Density: theory against experiment

### Y3Fe5O12 (Ia-3d)
| source | value | notes |
|---|---|---|
| r2SCAN meta-GGA | 5.128 g/cm³ | calculated |
| r2SCAN+U | 5.15 g/cm³ | calculated |
| measured | 5.1 g/cm³ | microwave ferrite substrate |

### cubic dinitrogen tetroxide (NO2)
| source | value | notes |
|---|---|---|
| PBE+D3 | 1.76 g/cm³ | calculated |
| measured | 1.979 g/cm³ | solid, 78 K |

### NaSCN (Pnma)
| source | value | notes |
|---|---|---|
| HSE06 hybrid DFT | 1.718 g/cm³ | calculated |
| DFT (PBE) | 1.68 g/cm³ | calculated |
| r2SCAN meta-GGA | 1.79 g/cm³ | calculated |
| HSEsol | 1.8 g/cm³ | calculated |
| r2SCAN+rVV10 | 1.86 g/cm³ | calculated |
| measured | 1.73 g/cm³ | rhombic, 293 K |
| measured | 1.7 g/cm³ | - |

### Cs2TeCl6 (Fm-3m)
| source | value | notes |
|---|---|---|
| DFT-LDA | 3.928 g/cm³ | calculated |
| measured | 3.49 g/cm³ | K2PtCl6 type, 298 K, pycnometry in toluene |
| measured | 3.51 g/cm³ | cubic |
| measured | 3.5 g/cm³ | K2PtCl6 type, 298 K, pycnometry in CCl4 |

### Ga2Te5 (I4/m)
| source | value | notes |
|---|---|---|
| HSE06+D3 | 6.38 g/cm³ | calculated |
| DFT (PBE) | 5.49 g/cm³ | calculated |
| DFT (PBEsol) | 6.119 g/cm³ | calculated |
| HSE06 hybrid DFT | 5.68 g/cm³ | calculated |
| r2SCAN meta-GGA | 5.62 g/cm³ | calculated |
| measured | 5.85 g/cm³ | tetragonal |

### KPdF3 (Pnma)
| source | value | notes |
|---|---|---|
| r2SCAN meta-GGA | 4.39 g/cm³ | calculated |
| HSE06 hybrid DFT | 4.33 g/cm³ | calculated |
| DFT (PBE) | 4.23 g/cm³ | calculated |
| measured | 4.4 g/cm³ | orthorhombic, GdFeO3 type, calculated from X-ray cell |

### CsTbCdTe3 (Cmcm)
| source | value | notes |
|---|---|---|
| r2SCAN meta-GGA | 5.66 g/cm³ | calculated |
| DFT (PBE) | 5.54 g/cm³ | calculated |
| r2SCAN+rVV10 | 5.89 g/cm³ | calculated |
| HSE06+D3 | 6.24 g/cm³ | calculated |
| measured | 5.883 g/cm³ | orthorhombic, calculated from X-ray cell |

### cinnabar-type HgO (P3121)
| source | value | notes |
|---|---|---|
| r2SCAN meta-GGA | 10.71 g/cm³ | calculated |
| PBE+D3(BJ) | 10.69 g/cm³ | calculated |
| optB86b-vdW | 10.72 g/cm³ | calculated |
| rev-vdW-DF2 | 10.58 g/cm³ | calculated |
| measured | 11.14 g/cm³ | trigonal |
| measured | 11000 kg/m³, or 11 g/cm³ | trigonal, P3(1,2)21 |